DFT results

PET-OMat-S (machine-learned potential) predicts that Mo3MnSn2C2 (P3m1) has a formation energy per atom of 0.0 eV per atom.

vdW-DF predicts that GaAlZnV (Pmm2) (4 + 4 superlattice) (remark: doubtful: it includes the strain energy of another functional's geometry) has a formation energy per atom of -0.1 eV per atom.

r²SCAN+SOC predicts that MgHfNbC (P2/c) (2 + 2 superlattice) has a formation energy per atom of -0.5 eV per atom.

hybrid DFT (HSE06) gives CsMnBr3 (cesium manganese bromide) (P63/mmc) (remark: not the ground state) a formation energy per atom of -1.7 eV per atom.

PET-OMat-S (machine-learned potential) gives ordered NbSe0.5S0.5 (Pmm2) (2 + 2 superlattice) a formation energy per atom of -0.7 eV per atom.

rMS-RPBEl gives Sc4SbAsS2 (R-3m) (1 + 1 superlattice) (remark: doubtful: it includes the strain energy of another functional's geometry) a formation energy per atom of -1.5 eV per atom.

AM05 gives PdB (Pnma) (remark: doubtful: it includes the strain energy of another functional's geometry) a formation energy per atom of -0.1 eV per atom.

PET-OMAD-S (machine-learned potential) predicts that Ru2ZrSi2 (I4/mmm) has a formation energy per atom of -0.8 eV per atom.